rVV10 gives Sr2N (R-3m) a softest optical mode frequency at q = 0 (negative if unstable) of 98.48 cm⁻¹.

PET-OMat-S (machine-learned potential) gives Cs3TaSeTe3 (R3m) a softest optical mode frequency at q = 0 (negative if unstable) of 24.09 cm⁻¹.